First-principles data

- Fe₃RhAl₄ (I4/mmm): r²SCAN net moment 0.4 μB/atom